Computed values

monoclinic Ca4O9Ru2 (No. 14), (1 0 0) facet, outermost layer a half-occupied layer of Ca, subsurface O and CaO, from the bulk band edges / r2SCAN meta-GGA / ionization energy: 3.01 eV
monoclinic barium tungstate (No. 14), (1 0 0) facet, outermost layer O, subsurface 2 O, from the bulk band edges / HSE06 hybrid DFT / ionization energy: 7.35 eV
GdO2 (C2/m), (110) surface, ending in O over Gd, from the bulk band edges / r2SCAN meta-GGA / ionization energy: 5.02 eV
shandite-type Co3InS2Sn, (01-15) facet, outermost layer a half-occupied layer of CoSn, subsurface S, from the bulk band edges / r2SCAN meta-GGA / ionization energy: 4.74 eV
hexagonal AlLa3S7Ti (No. 173), (10-11) facet, outermost layer a half-occupied layer of S, subsurface La, from the bulk band edges / r2SCAN meta-GGA / ionization energy: 3.62 eV
tetragonal magnesium orthotitanate (No. 91), (0 0 1) facet, outermost layer a half-occupied layer of Mg, subsurface O, from the bulk band edges / HSE06 hybrid DFT / ionization energy: 7.27 eV
monoclinic AlCaO5Ta (No. 15), (1 1 -2) facet, outermost layer O, subsurface O and CaAlO, from the bulk band edges / HSE06 hybrid DFT / ionization energy: 8.77 eV
K2SrCr2O8 (R-3m), (01-12) surface, ending in O over K, from the bulk band edges / HSE06 hybrid DFT / ionization energy: 7.81 eV
triclinic O10UV3 (No. 2), (0 0 1) facet, outermost layer O, subsurface O, from the bulk band edges / HSE06 hybrid DFT / ionization energy: 8.84 eV
triclinic La(H2PO2)3·H2O (No. 2), (1 -1 0) facet, outermost layer H, subsurface H2O, PO, 2 H, O, PO, H, LaP and 2 O, from the bulk band edges / r2SCAN+rVV10 / ionization energy: 7.14 eV
CaMnSn (P4/nmm), (101) surface, ending in Sn over Mn, from the bulk band edges / r2SCAN meta-GGA / ionization energy: 4.40 eV
hexagonal Ca6MnN5 (No. 193), (10-12) facet, outermost layer Ca, subsurface N, from the bulk band edges / r2SCAN meta-GGA / ionization energy: 2.39 eV
triclinic sodium calcium pyrophosphate (No. 2), (0 0 1) facet, outermost layer NaO, subsurface O, from the bulk band edges / HSE06 hybrid DFT / ionization energy: 7.70 eV
orthorhombic Ba2Cu2O5 (No. 33), (1 0 0) facet, outermost layer O (out of BaO), subsurface Cu, Ba (out of BaO) and O, from the bulk band edges / r2SCAN meta-GGA / ionization energy: 4.81 eV
Ba3MnSn2O9 (P-3m1), (10-10) surface, ending in half a plane of O over BaMnO, from the bulk band edges / HSE06 hybrid DFT / ionization energy: 6.78 eV
rhombohedral IrMg3O6 (No. 148), (11-20) facet, outermost layer a half-occupied layer of Mg, subsurface O, from the bulk band edges / r2SCAN meta-GGA / ionization energy: 5.94 eV
orthorhombic perovskite lead zirconate (No. 55), (0 0 1) facet, outermost layer 2 O, subsurface 2 Zr, from the bulk band edges / r2SCAN meta-GGA / ionization energy: 5.28 eV
orthorhombic AlBCaO4 (No. 37), (1 3 0) facet, outermost layer O, subsurface Ca (out of CaB), B (out of CaB), O and 3 O, from the bulk band edges / HSE06 hybrid DFT / ionization energy: 7.76 eV
hexagonal tungsten diselenide (No. 186), (0001) facet, outermost layer Se, subsurface W, Se and Se, from the bulk band edges / r2SCAN+rVV10 / ionization energy: 5.14 eV; vs experiment: WSe2 (P63/mmc): ionisation energy 5.3 eV ((0001) face, photoemission)
orthorhombic AlBa2BiS5 (No. 36), (1 0 0) facet, outermost layer AlBa2BiS5, subsurface AlBa2BiS5, from the bulk band edges / r2SCAN+rVV10 / ionization energy: 5.03 eV
orthorhombic Ag2CdGeS4 (No. 33), (1 0 0) facet, outermost layer AgCdS2, subsurface GeS, from the bulk band edges / HSE06 hybrid DFT / ionization energy: 6.54 eV
Bi6SnSe10 (R-3m), (0001) surface, ending in Se over Bi, Se, Bi, Se, Se, Bi, Se and Sn, from the bulk band edges / HSE06 hybrid DFT / ionization energy: 5.78 eV
monoclinic Cu2In2S3Se (No. 5), (1 1 0) facet, outermost layer Cu, subsurface S, from the bulk band edges / HSE06 hybrid DFT / ionization energy: 5.93 eV
monoclinic Ca4Hf4O11 (No. 6), (0 1 0) facet, outermost layer Ca2O, subsurface 2 O, from the bulk band edges / HSE06 hybrid DFT / ionization energy: 3.16 eV